chalcopyrite ZnGeP2 (space group #122) by HSE06 -> theoretical least direct gap 2.04 eV; vs experimental value: smallest direct gap 2.34 eV (300 K, reflectance spectra)
KLiBeF4 (space group P3) by r²SCAN -> net magnetic moment 0.00 μB/atom